Computed values

With DFT-HSE06, we obtain for HfTa₃C₂As₂ (P3m1, trigonal) a density of states within about 0.4 eV of the Fermi level of 0.219 states/eV per atom. With r2SCAN+SOC, we obtain for Cu substituting for Pt in BaPt₄Ge₁₂ (Im3̄, cubic) (on 1 of 8 sublattice sites) a density of states within about 0.4 eV of the Fermi level of 0.455 states/eV per atom. With DFT-HSE06, we obtain for Se substituting for S (site 2 of 3) in Sc₅GeS₅ (C2/m, monoclinic) (on 1 of 20 sublattice sites) a substitution energy of 0.46 eV. Calculations on Lu₂GeTe (I4̄2d, tetragonal) with DFT-HSE06 yield a lattice constant a of 6.587 Å, a lattice constant c of 13.34 Å, a density of 6.316 g/cm³, a mean distance to the nearest neighbour of 2.797 Å and a mean distance from Ge to its 4 nearest neighbours of 2.723 Å.